A pair made of B incorporated on the Si sublattice and P incorporated on the Si sublattice in sinoite (Si2N2O) (charge 0, C1 symmetry) was studied in PBEsol at r2SCAN's lattice, where its d(P–O) at the defect equals 1.490 Å and its average distance between the defect B atom and 3 neighboring N atoms equals 1.491 Å.